First-principles data

[DFT (r2SCAN)] monoclinic HfO2 in P21/c, #14, strontium-on-hafnium substitution neighboring the lithium interstitial (Sr_Hf–Li_i), q = -1 (remark: such values missed their lab check): initial-state O 1s core-level shift ΔE_B with respect to the perfect crystal for the atom at 3.3 Å from the defect centre = -0.87 eV, initial-state O 1s core-level shift ΔE_B with respect to the perfect crystal for the atom at 3.4 Å from the defect centre = -0.04 eV, initial-state O 1s core-level shift ΔE_B with respect to the perfect crystal for the atom at 3.6 Å from the defect centre = -0.63 eV, initial-state O 1s core-level shift ΔE_B with respect to the perfect crystal for the atom at 3.7 Å from the defect centre = 0.03 eV, initial-state O 1s core-level shift ΔE_B with respect to the perfect crystal for the atom at 4.3 Å from the defect centre = -0.78 eV, initial-state O 1s core-level shift ΔE_B with respect to the perfect crystal for the atom at 6.5 Å from the defect centre = -0.50 eV
[DFT (r2SCAN)] HfZrO4 in Pc, #7, tantalum-on-hafnium substitution neighboring a hafnium vacancy (TaHf–VHf), defect with net charge -3 in the polar orthorhombic polymorph, (001) planes occupied alternately by hafnium and zirconium (remark: such values missed their lab check): initial-state O 1s core-level shift ΔE_B with respect to the perfect crystal for the atom at 4.9 Å from the defect centre = -0.38 eV
[DFT (r2SCAN)] corundum (Al2O3), hafnium-on-aluminum substitution neighboring a magnesium-on-aluminum substitution (HfAl–MgAl), q = 0 (remark: such values missed their lab check): initial-state O 1s core-level shift ΔE_B with respect to the perfect crystal for the atom at 1.4 Å from the defect centre = -0.07 eV, initial-state O 1s core-level shift ΔE_B with respect to the perfect crystal for the atom at 1.5 Å from the defect centre = 0.15 eV, initial-state O 1s core-level shift ΔE_B with respect to the perfect crystal for the atom at 2.3 Å from the defect centre = -0.37 eV, initial-state O 1s core-level shift ΔE_B with respect to the perfect crystal for the atom at 2.4 Å from the defect centre = 0.31 eV, initial-state O 1s core-level shift ΔE_B with respect to the perfect crystal for the atom at 2.5 Å from the defect centre = -0.61 eV, initial-state O 1s core-level shift ΔE_B with respect to the perfect crystal for the atom at 2.6 Å from the defect centre = 0.53 eV